Calculations on MgFe2O4 (I41/amd) (uniaxially strained by -2.4% along [100]) with rigid-ion Morse (force field) (remark: doubtful) yield a strain-induced change in total energy of 3.820 meV per atom and a uniaxial tensile stress (negative in compression) of -4.965 GPa.
Calculations on ZrSn3S8 (R-3m) (uniaxially strained by -0.8% along [0001]) with r²SCAN+D3(BJ)-ATM (remark: without LO-TO splitting) yield an ω_max(Γ) of 339 cm^-1.
With PBE+D3(BJ), we obtain for HfSnTe4 (P-3m1) a bulk modulus of 31 GPa.
With PBE, we obtain for CoAu2InBi (P3m1) (on the lattice of CoAu2InSb) an average nearest-neighbour interatomic distance of 2.767 Å and an average Bi-site bond length (11 nearest neighbors) of 3.177 Å.
With PBEsol, we obtain for PbMo5Ge6 (P3m1) (remark: doubtful: it includes the strain energy of another functional's geometry) a formation enthalpy of 0.38 eV/atom.
With PBE+U, we obtain for Rb2Ni4Zn2O7 (P42/mnm) a magnetic moment per atom of 0.00 Bohr magnetons per atom.
With PBEsol, we obtain for KBiHf2O6 (P4/mmm) (remark: doubtful) a hole effective mass (harmonic mean over directions) of 1.683 m_e.
Calculations on CoVSi2 (Pmmm) with optB88-vdW yield a formation enthalpy of -0.22 eV/atom.
With PBEsol, we obtain for InGaAsSb (R3m) (uniaxially strained by +1% along [0001]) a ⟨ε_⊥⟩ of -0.264 %.
With PBE, we obtain for AlPb2TaO6 (Pmm2) a volume per atom of 12.6 Å^3/atom.
With PBEsol, we obtain for MnSbO3 (R3m) (-1% biaxial strain in the (0001) plane) a volume per atom of 12.3 Å^3/atom.
Calculations on BiAlO3 (R3m) with PBEsol (remark: doubtful: it includes the strain energy of another functional's geometry) yield a formation enthalpy of -2.21 eV/atom.
Calculations on a 2D sheet of VS2 with LDA yield an electron work function of 5.67 eV.
Calculations on Mg3Zn2CdTe6 (P31m) with PBEsol (remark: without LO-TO splitting) yield an ω_max(Γ) of 257 cm^-1.
With PBEsol, we obtain for Sr2HfSnO6 (P4/mmm) a formation enthalpy of -2.91 eV/atom.
Calculations on LiNO3 (R-3c) (uniaxially strained by +0.75% along [11-20]) with PBEsol yield a ⟨ε_⊥⟩ of -0.161 %.
With r²SCAN, we obtain for HfNbTi2Si4 (Pmmm) (remark: doubtful: the cell's symmetry or starting geometry may have kept it from a lower structure) a near-Fermi-level density of states (DOS, window half-width ≈ 0.2 eV) of 0.525 states/eV per atom.
With PET-MAD-S 1.6 (machine-learned potential), we obtain for Sc2InY2N5 (Immm) a bulk modulus of 170 GPa.
Calculations on RuCoNiAl6 (Imm2) with PBE (remark: doubtful: it includes the strain energy of another functional's geometry) yield a formation enthalpy of -0.32 eV/atom.
Calculations on Hf2VC3 (P2/m) with PBEsol yield a near-Fermi-level density of states (DOS, window half-width ≈ 0.4 eV) of 0.341 states/eV per atom.
With PBEsol, we obtain for ScTaO4 (C2/c) (remark: doubtful: it includes the strain energy of another functional's geometry) an energy relative to the P-4m2 phase of -74.25 meV per atom.
With PET-MAD-S 1.6 (machine-learned potential), we obtain for LiAlPCl (P63mc) a formation enthalpy of -0.35 eV/atom.
With HSE06@PBE, we obtain for Al2CH2 (I-4m2) a calculated minimum direct energy gap of 2.829 eV.
Calculations on HgGa2S4 (P-42m) with PBE (remark: doubtful) yield a mean clamped-ion dielectric constant of 6.840 and a long-wavelength refractive index n_∞ averaged over polarisation directions of 2.615. Experimentally, HgGa2S4 (I-4) has a refractive index of 2.428 (single crystal, at 1150 nm, along c, 293 K).
Calculations on CdHfO3 (Cm) with B3LYP yield a calculated minimum direct energy gap of 4.068 eV.
Calculations on ordered W0.25Mo0.75S2 (Pmm2) with PBE+D3(BJ) yield a hole effective mass (harmonic mean over directions) of 0.694 m_e.
Calculations on ordered Sn0.2Si0.8C (R3m) (shear strain of +0.75% between the [1-100] and [0001] directions) with PBE yield a calculated energy gap of 1.05 eV.
With LDA, we obtain for In3GaSe2S2 (P3m1) ((0001) in-plane biaxial strain of -1.2%) an electron band mass of 0.11 m_e.
Calculations on Ti3VO8 (C2/m) (uniaxially strained by +3% along [010]) with PBE yield a magnetic moment per atom of 0.08 Bohr magnetons per atom.
Calculations on AgCu (P4/mmm) with PBEsol yield a formation enthalpy of 0.10 eV/atom.
With r²SCAN+rVV10, we obtain for CaPbHfTiO6 (I-4) a calculated energy gap of 2.96 eV.
With MACE-MPA-0 (machine-learned potential), we obtain for NaNbO2 (P63/mmc) a formation enthalpy of -2.25 eV/atom.